Compound  Symmetry  Case  Method  Remark  Result
Ca1 F2  Fm-3m, cubic  substitutional O on the F site next to substitutional Y on the Ca site, lowest-energy configuration for each charge state  HSE06  the supercell may bias an open shell's anisotropy; not checked against measurements  slope of the formation energy with tensile biaxial strain in the (001) plane (charge +1, Fermi level at the valence band top, minimum over orientations) -49 meV/%; slope of the formation energy with tensile biaxial strain in the (001) plane (charge +1, Fermi level at the valence band top, maximum over orientations) 2 meV/%; slope of the formation energy with tensile strain under uniaxial stress along [110] (charge +1, Fermi level at the valence band top, minimum over orientations) -18 meV/%; slope of the formation energy with tensile strain under uniaxial stress along [110] (charge +1, Fermi level at the valence band top, maximum over orientations) 0 meV/%
monoclinic HfO2  P2_1/c, monoclinic  substitutional In on the Hf site next to substitutional Nb on the Hf site, lowest-energy configuration for each charge state  HSEsol  the supercell may bias an open shell's anisotropy; not checked against measurements  slope of the formation energy with tensile biaxial strain in the (001) plane (charge -1, Fermi level at the valence band top) -24 meV/%; slope of the formation energy with tensile strain under uniaxial stress along [100] (charge -1, Fermi level at the valence band top) -55 meV/%